Simulation summary

LAK on r2SCAN geometries run on InGaZnO4 in the amorphous phase, Ga atom (bonded to 4 O; 3.63 Å from the defect) at an O vacancy (charge 0; the missing O was bonded to 1 Ga and 3 Zn; nearest metals Ga at 1.5 Å, Zn at 1.5 Å, Zn at 2.6 Å, Zn at 2.7 Å and Ga at 3.6 Å) (remark: such values missed their lab check; a learned potential made the glass) finished: quadrupole coupling C_Q of ⁷¹Ga = -23.7 MHz